[revPBE+D3] SnGeS2Te2, sheet: density of states within about 0.4 eV of the Fermi level = 0.457 states/eV per atom
[DFT-r2SCAN] B4TaZn (Pmmm), C_B (site 2 of 2), 12.5% C: density of states within about 0.4 eV of the Fermi level = 0.194 states/eV per atom
[DFT-PBE] MgSe4Sn3 (Pm-3m): density of states within about 0.4 eV of the Fermi level = 0.085 states/eV per atom, shear modulus (Hill average) = 28.21 GPa, Young's modulus (Hill average) = 71.25 GPa, highest zone-centre vibration of the computed cell = 92.21 cm⁻¹, Poisson's ratio (Hill average) = 0.263, longitudinal speed of sound in a polycrystal = 4.002 km/s
[DFT-r2SCAN] rock-salt CNb: density of states within about 0.4 eV of the Fermi level = 0.352 states/eV per atom
[PBE+D3(BJ)] NbS2Se2W (P-6m2), As_Se, 25% As: density of states within about 0.4 eV of the Fermi level = 0.405 states/eV per atom
[DFT-r2SCAN] Hg2K (Imma): density of states within about 0.4 eV of the Fermi level = 0.451 states/eV per atom
[PBE+D3(BJ)] CdNa2Pb (F-43m), neutral V_Pb, 32-atom cell: density of states within about 0.4 eV of the Fermi level = 0.262 states/eV per atom
[DFT-r2SCAN] OPaS (F-43m): density of states within about 0.4 eV of the Fermi level = 1.321 states/eV per atom, highest zone-centre vibration of the computed cell = 372.9 cm⁻¹
[LAK] cubic LaO3Ti (Pm-3m): density of states within about 0.4 eV of the Fermi level = 0.451 states/eV per atom
[WC] CNb2S MAX phase (P6_3/mmc), B_C, 1 in 8: density of states within about 0.4 eV of the Fermi level = 0.423 states/eV per atom
[DFT-PBEsol] bcc Ta, Nb_Ta, 1 in 32: density of states within about 0.4 eV of the Fermi level = 1.256 states/eV per atom
[DFT-r2SCAN] Al8Ti3W (Amm2), neutral Al_Ti (site 3 of 3), 36-atom cell: density of states within about 0.4 eV of the Fermi level = 0.471 states/eV per atom
[DFT-r2SCAN] Al4C (R-3m): density of states within about 0.4 eV of the Fermi level = 0.159 states/eV per atom
[WC] Fe14CoPd (Pm-3m): density of states within about 0.4 eV of the Fermi level = 0.864 states/eV per atom, spin polarisation near the Fermi level = -6.16 %, largest spin moment on one atom = 2.517 μB
[LAK] Ta2WMoAl12 (Pmmm) (remark: doubtful): density of states within about 0.4 eV of the Fermi level = 0.337 states/eV per atom
[DFT-PBEsol] Bi2Br3GaLa (P4/mmm): density of states within about 0.4 eV of the Fermi level = 0.464 states/eV per atom
[DFT (LDA)] Si2GeSn (P3m1): density of states within about 0.4 eV of the Fermi level = 0.106 states/eV per atom
[vdW-DF-cx] HfTiS2Se2 (P-3m1): density of states within about 0.4 eV of the Fermi level = 0.224 states/eV per atom
[DFT (LDA)] N3Ti2Zr (Immm), Mn_Ti, 25% Mn: density of states within about 0.4 eV of the Fermi level = 0.433 states/eV per atom, spin polarisation near the Fermi level = 16.80 %, net spin moment of the cell = 4.405 μB, largest spin moment on one atom = 4.095 μB
[DFT (LDA)] RuCuAl4 (R-3m), Pb substituting for Al (next to 1 Cu and 3 Ru), 1 in 16 (remark: doubtful: the average over energy may be far from the value at the Fermi level itself, and can even change the other way): density of states within about 0.4 eV of the Fermi level = 0.381 states/eV per atom
[rev-vdW-DF2] IrPtSi2 (100) surface (Pmn2_1), 5.3 Å film: density of states within about 0.4 eV of the Fermi level = 0.446 states/eV per atom
[GFN1-xTB (tight binding)] C3GeSi3Sn (P3m1), neutral V_Si (site 3 of 3), 32-atom cell: density of states within about 0.4 eV of the Fermi level = 0.239 states/eV per atom
[DFT-PBE] CdPd7Si4 (Cm), middle pair (remark: doubtful: the cells may differ in a second way, such as a distortion that only some of them made, so their differences needn't come from the stated change): density of states within about 0.4 eV of the Fermi level = 0.308 states/eV per atom
[DFT-PBE] Au5Cd8 (I-43m), neutral V_Au (12-fold site), 26-atom cell (remark: doubtful): density of states within about 0.4 eV of the Fermi level = 0.298 states/eV per atom